Task: estimate the r2SCAN molecular dynamics result for a PKA on the Te sublattice of antimony telluride (Sb2Te3) (quintuple-layer tetradymite, 6 bonded Sb, 140 atoms at 0 K with the r2SCAN+rVV10 lattice, PKA direction roughly 3° from [11-20], 45° from pointing at a bonded neighbour, its line passing 0.2 Å from the Te atom 4.3 Å ahead, a single 22.6 eV recoil event) (remark: may depend on the cell's size, as an interstitial ended nearer an image of its vacancy).
Answer: residual Sb vacancy count 0.00, residual Te vacancy count 1, number of displaced atoms remaining (interstitial, off-site or antisite) 2, N_repl (same-species replacements) 2 and final displacement of the primary knock-on atom 4.2 Å

Q: What does ωB97X-D3(BJ) give for the transition state of the gas-phase oxidative addition Rh(hfac)(CO)2 + H2O → RhH(hfac)(OH)(CO)2 (singlet path; hfac: hexafluoroacetylacetonate)?
A: The imaginary frequency magnitude is 1200 cm-1 and the net charge of the first reactant fragment from Hirshfeld population analysis is 0.14 e.

Q: What does r2SCAN+rVV10 on rescaled r2SCAN geometries give for Br migration by the interstitial mechanism in IrSi [Pnma] (at rest Br takes a site of Si and pushes that atom out) (remark: not checked against measurements; the lowest interstitial has a host atom off its site, which may take a high barrier to reach; the small cell strains the interstitial, raising its energy; the small cell strains the saddle, raising its energy)?
A: The classical (001) in-plane migration barrier (no ZPE) is 1.61 eV and the migration energy E_m within the (001) plane including r2SCAN ZPE is 1.61 eV.

Task: estimate the vdW-DF2 result for ZrCl4 on an otherwise clean Re(0001) surface (molecular adsorption, coverage 0.95 nm⁻²).
Answer: closest bonding distance of adsorbate Zr to surface Re 2.83 Å

Task: estimate the TASK on r2SCAN+rVV10 geometries result for the short-circuited Mo(110)/Pca2_1-Hf0.5Zr0.5O2(001)/Mo(110) heterostructure (8 cation layers, chemically ordered alloy, -2% biaxial epitaxial strain, body-centered cubic Mo strained into lattice match with the film, sharp-interface monodomain model, P relative to Fm-3m fluorite) (remark: not checked against measurements).
Answer: out-of-plane electric field in the film (negative when opposite to the polarization) 1.5 MV/cm

Task: estimate the rev-vdW-DF2 result for a single P adatom on monolayer 1T-SnS2 (remark: not checked against measurements).
Answer: adatom adsorption energy E_ads (gas-phase atom as zero, negative if bound) -1.969 eV

Q: What does r2SCAN-D4/SMD//B3LYP-D4 with 12 explicit outer waters give for the aqueous half-reaction [TiOF(H2O)4]⁺ + e⁻ ⇌ [TiF(OH)2(H2O)3] (remark: the method's mean absolute error on like measurements is 0.30 V)?
A: The standard reduction potential vs. SHE is -0.83 V.

Q: What does HISS + transition-state theory with a kT/h prefactor give for a Si3≡Si• dangling bond near the HfO2/Si(001) interface (0.6 Å into the Si from interface 1, the upper (001) face of Si against HfO2, total charge 0, reaction: Si• + NH3 → Si-NH2 + H) (remark: one path at one site in one model; the bonds that change differ from those named; the released atom ends up bonded, not free; the products have a lower arrangement; not checked against measurements)?
A: The log10(k_reverse [s⁻¹]) at 125 °C, incl. ZPE is 3.8 and the log10(k_reverse [s⁻¹]) at 400 °C, incl. ZPE is 7.8.

Task: estimate the r2SCAN+rVV10 result for a surface F atom (bonded to Hf; 0.5 Å below the adsorbate-free surface's top heavy atom) beside intact adsorbed MeSH on fluorinated (-111) facet of m-HfO2 (θ_F = 18.3 nm⁻²) (adsorbed at an areal density of 0.76/nm²) (remark: the surface is metastable, as it has a lower form; a bond of the surface opens).
Answer: d(F–Hf) 1.91 Å

Task: estimate the HSE06-D3(BJ)//r2SCAN+rVV10 result for the etch step *Zn + *SH + HCl(g) → *Zn-Cl + H2S(g) (HCl turning SH into H2S; once the site has reacted with 1 HCl) on bare cubic zinc-blende ZnS(110) (lateral cell area of 1.22 nm²) (remark: not checked against measurements; a barrierless path may exist; a better way to the gas may need less; a higher saddle may lie on the way).
Answer: maximum energy climb along the path through desorption, from any state to a later one 1.09 eV

Task: estimate the r2SCAN+rVV10//rev-vdW-DF2 result for the reaction Cu(dmap)2* → Cu(CH3N(CH3)CH2C(CH3)O)(dmap)* + H* on Al/Cu-terminated θ-CuAl2(101) (dmap: 1-dimethylamino-2-propoxide) (remark: the same calculation in rev-vdW-DF2 missed its lab check; the barrier may be far too high, as the path may not begin at the reactant's lowest pose; it probably has a faster way to split).
Answer: transition-state level on the energy profile, with the gas-phase reactant as zero -2.60 eV

Q: What does binary-encounter-Bethe (BEB) theory on G0W0 levels//ωB97X-D3(BJ) give for gaseous NbO(NH2) (name: amidooxoniobium) (remark: not checked against measurements)?
A: The peak electron-impact TICS is 10.4 Å² and the peak position of the electron-impact ionization cross section is 73 eV.

Task: estimate the r2SCAN+rVV10 with HSE06 band edges result for Au on Bi's site in BiSbTe3 [P2/m] (an ordered alloy, with the pure elements as reservoirs) (remark: an unsure finite-size correction; not checked against measurements).
Answer: defect formation energy E^f for a mid-gap Fermi level 0.76 eV and defect charge state q (E_F at midgap) -2 e

Task: estimate the PBEsol on HSE06 geometries result for the complex formed by a Sc-on-Al substitution and a Ti-on-Al substitution in aluminum nitride (AlN) (charge 0, spin 1/2, about Cs symmetry, nucleus: Al with 4 N at 1.85 to 1.90 Å, 3.19 Å from the atom with the most spin, mean of 2 alike) (remark: the isotropic part lacks core polarization).
Answer: ²⁷Al isotropic hyperfine coupling constant 5.53 MHz and axial part b of the aluminum-27 hyperfine interaction (A∥ = A_iso + 2b) 0.89 MHz

Q: What does HISS give for a silicon vacancy (V_Si) in the vicinity of the Si(001)-Si4O5N2 interface (1.0 Å into the Si from interface 1, at a site bonded to 1 O + 3 Si, Fermi level at the VBM of Si, against Si) (remark: one site in one model; a nearby site is lower; a lower state of another sort isn't counted; not converged with the cell's size; not checked against measurements)?
A: The E_form(q = -2) is 6.98 eV.

Task: estimate the RPBE at r2SCAN's lattice result for N on O's site next to Si on La's site in hexagonal La2O3 [P-3m1] (charge -2, at a 6-fold site of O, C1 but nearly Cs symmetry, local vibrational mode: the 3rd highest of 3, mainly a stretch of O-Si) (remark: its lab check passed, but had no case like this).
Answer: wave number within the harmonic approximation 578 cm-1